Calculated properties

Task: estimate the PBEsol result for the Na4HgP2 (11-20) surface (R-3m) (thickness t = 12.4 Å).
Answer: average nearest-neighbor distance ⟨d_NN⟩ 2.641 angstrom, film thickness (nucleus to nucleus) 9.991 angstrom and shortest interatomic contact 2.382 angstrom

Task: estimate the r2SCAN+D3(BJ)-ATM+SOC result for the As_Ge defect (site 1 of 3) in Ba2Mg3AlGe4 (P-4m2) (5% As-doped) (remark: doubtful: the cells may differ in a second way, such as a distortion that only some of them made, so their differences needn't come from the stated change).
Answer: density of states N(E) averaged over approximately E_F ± 0.4 eV 0.191 states/eV per atom